DFT results

Q: What does r²SCAN give for Y4NiAu3 in Pmm2?
A: The volume is 22.9 Å^3/atom.

Task: estimate the isotropic Eliashberg theory in r2SCAN result for Rb2Na2Se in No. 166.
Answer: r2SCAN superconducting transition temperature from isotropic Eliashberg theory 0.0 K

Q: What does r2SCAN with the gap of HSE06, with independent particles give for nickel metavanadate (NiV2O6) in No. 12?
A: The film extinction coefficient at 193 nm is 1.43 and the Re(ñ) of the film at 193 nm is 2.29.

Task: estimate the r²SCAN result for NaInSn2Sb4 in No. 82.
Answer: calculated E_gap 0.12 eV

Q: What does r²SCAN give for Cu2IrO5 in No. 15?
A: The volume is 10.3 Å^3/atom.

Task: estimate the r²SCAN result for BiIr2SbS2 in No. 4.
Answer: volume 19.2 Å^3/atom

Task: estimate the r²SCAN result for Li2BaTb2Sc2Te6 in No. 166.
Answer: middle principal plasma frequency normalised by the highest 1, solar absorptance of a flat surface 60 %, visible light transmittance of a film 10 nm thick 83 %, plasmonic figure of merit −ε′/ε″ at 633 nm 0.16, spectral reflectance at 633 nm 26 % and polarised reflectance contrast ΔR at 633 nm 38 points

Q: What does HSE give for SiO(O2) in No. 15?
A: The calculated E_gap is 6.22 eV.